1. Zr3Te4 (space group P63/m): r2SCAN+rVV10 mass per unit volume 6.19 g/cc, ΔE vs. competing phases 1 meV atom⁻¹, cohesive energy (E_coh) 5.07 eV per atom, Fermi-level density of states 0.29 per eV per atom
2. Cs2NiI6 (space group I4/mmm): r2SCAN+rVV10 net spin moment 0.00 Bohr magnetons per atom
3. Tl2NiMnO6 (space group P21/c): r2SCAN+U mass per unit volume 9.34 g/cc, ΔE vs. competing phases 25 meV atom⁻¹
4. In3PS2 (space group P3m1), gap: HSE06, wavelength: 589, thickness: 500: an independent-particle absorption spectrum with spin-orbit coupling (PBE, with HSE06's shift) calculated absorption onset offset E_onset − Eg including SOC 0.01 eV, polarization anisotropy of the absorption onset with spin-orbit coupling 0.34 eV, optical absorption coefficient at 589 nm including spin-orbit coupling 4.83 per μm, maximum theoretical photovoltaic efficiency of a 500 nm thick absorber layer including spin-orbit coupling 32.1 %, SOC-included refractive index at a wavelength of 589 nm 3.02, birefringence Δn at 589 nm including spin-orbit coupling 0.188
5. AuTe2I (space group Pmma): r2SCAN+rVV10 current spin polarization (I_maj − I_min)/(I_maj + I_min) 0.0 %, rms group velocity of electrons at the Fermi energy 4.45 10⁵ m/s, lowest Drude plasma frequency in any crystal direction 1.27 eV, ρ × λ 122.9 10⁻¹⁶ Ω m², resistivity–mean free path product along the most favorable axis 112.1 10⁻¹⁶ Ω m², highest ρλ among the transport axes 146.4 10⁻¹⁶ Ω m²
6. Re3B (space group C2/m): DFT (r2SCAN) net spin moment 0.00 Bohr magnetons per atom
7. NaLiF2 (space group P3m1): r2SCAN+rVV10 mass per unit volume 2.49 g/cc, ΔE vs. competing phases 101 meV atom⁻¹, cohesive energy (E_coh) 4.12 eV per atom
8. CaMgSi2P4 (space group I-4): DFT (r2SCAN) net spin moment 0.00 Bohr magnetons per atom
9. Ba3MoO3N2 (space group Fmm2): r2SCAN+rVV10 mass per unit volume 5.95 g/cc, ΔE vs. competing phases -60 meV atom⁻¹, cohesive energy (E_coh) 5.61 eV per atom
10. Mg2SnCl6 (space group P-31m): the Bethe-Salpeter equation (on r2SCAN's bands) lowest singlet exciton binding energy from the Bethe–Salpeter equation 0.805 eV, first bright exciton energy above S1 0.000 meV, total oscillator strength density of the lowest-lying bright exciton 0.48 per nm³, lowest bright exciton oscillator strength for optimally polarised light 1.4 per nm³, ΔEST 1104.2 meV
11. Mn2Rh4SnSb (space group R-3m): DFT (r2SCAN) net spin moment 1.35 Bohr magnetons per atom
12. YTe5 (space group P4/nmm): DFT-PBE net spin moment 0.00 Bohr magnetons per atom
13. CsBe4(BO3)3 (space group Pnma): DFT (r2SCAN) static dielectric constant κ 5.5
14. Cs2AgF3 (space group Immm), temperature: 300: PET-OMAD, anharmonic (SCPH) (on a structure that the potential relaxed and DFT didn't) minimum static SCPH frequency in the supercell at room temperature with a machine-learning interatomic potential 8 cm⁻¹, lowest cell-doubling ω_static (SCPH, 300 K, MLIP) 8 cm⁻¹, lattice anharmonicity σ from SCPH calculations at room temperature with a machine-learned force field 0.46, vibrational free energy at room temperature from SCPH with a machine-learned potential -58.6 meV atom⁻¹, lowest temperature of dynamical stability from SCPH with an MLIP 0.0 K
15. CaHF (space group P4/nmm): DFT (r2SCAN) calculated band gap 3.09 eV
16. vacancy-ordered double perovskite Cs2SnBr6 (space group Fm-3m): DFT (r2SCAN) net spin moment 0.00 Bohr magnetons per atom